DFT results

At the r²SCAN level, a 2D sheet of palladium niobium telluride (PdNb2Te6) shows a density of states within about 0.2 eV of the Fermi energy of 0.264 states/eV per atom.
At the LDA level, ordered Sn0.5Ge0.25Si0.25 (space group Cm) shows a calculated band-gap energy of 0.0 eV.
According to PBE0, HgCdSe2 (space group P3m1) has a calculated band-gap energy of 1.3 eV.
At the GGA-PBEsol level, Ba2HgB2O6 (space group R-3m) shows an average electron effective mass of 0.38 m_e.
According to GGA-PBEsol, CsKBrI (space group P4mm) has a unit cell dimension a of 4.998 Å, a c-axis lattice parameter of 7.470 Å, a density of 3.371 g cm⁻³, a mean nearest-neighbour distance of 3.415 Å, a shortest bond length from Cs to its first coordination sphere of 3.542 Å and a largest Cs–ligand distance in the first coordination shell of 3.747 Å.
At the GW (G₀W₀@PBE) level, tetragonal ZrO2 shows a calculated lowest direct bandgap of 5.640 eV. As measured, ZrO2 (tetragonal, P42/nmc) has a smallest direct gap of 5.87 eV (film, nanostructure, 5 nm layers in Al2O3 nanolaminate, Al2O3 absorption subtracted, optical transmission and reflection).
According to PET-OMat-S (machine-learned potential), Mg5S4Se (space group Cm) has a wavenumber of the lowest-lying optical phonon at the Brillouin zone centre (negative if imaginary) of 70.39 cm-1.
At the GGA-PBE level, a 2D sheet of niobium oxide (NbO2) shows a density of states within about 0.2 eV of the Fermi energy of 0.969 states/eV per atom.
At the GGA-PBE level, Mg7Ti intermetallic (space group Fm-3m) shows a volume per atom of 22 A^3/atom.
At the PET-OMat-S+D3(BJ) (machine-learned potential) level, indium gallium aluminum nitride (InGaAlN3) (space group Cm) (+3% isotropic strain within the (001) plane) shows a volume per atom of 13 A^3/atom.
At the SCAN level, half-Heusler MgAuSn (space group F-43m) shows a formation energy of -0.6 eV per atom.
At the PET-OMat-S (machine-learned potential) level, Ga2AlSbAs2 (space group Imm2) shows a volume per atom of 26 A^3/atom.
At the GGA-PBE level, ordered GaP0.5Sb0.5 (space group R3m) (-3.6% isotropic strain within the (11-20) plane) (remark: doubtful: the gap is so narrow that the bands may be crossed or inverted) shows a calculated lowest direct bandgap of 0.089 eV.
At the SevenNet-0 (machine-learned potential) level, Ca2NH (space group P-3m1) shows a formation energy of -0.8 eV per atom.
According to GGA-PBE, indium gallium aluminum nitride (InGa2Al5N8) (space group P-42m) (-1% isotropic strain within the (001) plane) has an average electron effective mass of 0.24 m_e.
At the AM05 level, Mn2NCl (space group P3m1) shows a magnetic moment per atom of 0.7 Bohr magnetons per atom.
At the GGA-PBE level, MgZnGe4O10 (space group Amm2) shows a bulk elastic modulus of 163 GPa.
At the HSE06@PBE level, a 2D sheet of molybdenum selenide (MoSe2) (+2.4% in-plane uniaxial strain perpendicular to the shortest lattice vector, other dimensions fixed) shows a calculated lowest direct bandgap of 1.771 eV.
According to PET-OMAD-S (machine-learned potential), WSi3O8 (space group C2) (-1% uniaxial deformation along [001]) has a volume per atom of 16 A^3/atom.
According to PBE+U, GdCoGaAl3 intermetallic (space group Pmma) has a volume per atom of 17 A^3/atom.
According to r²SCAN, GeSi9C2 (space group Cm) has a calculated band-gap energy of 0.0 eV.
According to GGA-PBE, Li2BaGa2 intermetallic (space group I4/mmm) has a formation energy of -0.3 eV per atom.
According to SevenNet-l3i5 (machine-learned potential), cerium titanium aluminum oxide (Ce2TiAlO6) (space group P4/mmm) has a volume per atom of 12 A^3/atom.
At the LDA level, vanadium indium oxide (V2InO4) (space group Fd-3m) (remark: not the ground state) shows a density of 5.926 g cm⁻³, a mean nearest-neighbour distance of 2.028 Å, a unit cell dimension a of 8.569 Å and an avg. NN distance at the In site (4 neighbors) of 2.086 Å.
At the rigid-ion Morse (force field) level, akimotoite (MgSiO3) (space group R-3) shows a relative energy E_rel (reference: Imm2 structure) of -107.3 meV atom⁻¹.
At the GGA-PBE level, MnFe3Pt2Pd2 (space group Pmmm) shows a magnetic moment per atom of 1.7 Bohr magnetons per atom.
At the GGA-PBE level, ordered Ga0.125Al0.875N (space group P3m1) (-1.5% isotropic strain within the (0001) plane) shows an average electron effective mass of 0.32 m_e.
According to GGA-PBEsol, GaAl2B2N5 (space group Cm) (-2% uniaxial deformation along [001]) has a volume per atom of 9 A^3/atom.
According to GGA-PBEsol, ordered W0.875Mo0.125 (space group P-4m2) (-0.8% uniaxial deformation along [001]) has a density of states within about 0.2 eV of the Fermi energy of 0.336 states/eV per atom.
According to MACE-MPA-0 (machine-learned potential), indium gallium aluminum nitride (InGa2Al3N6) (space group P31m) has a volume per atom of 12 A^3/atom.
According to PBE+D3(BJ), WReS2Se2 (space group P-6m2) has a magnetic moment per atom of 0.1 Bohr magnetons per atom.
According to r2SCAN+D4, CsSe2O6 (space group Fd-3m) has a volume per atom of 13 A^3/atom.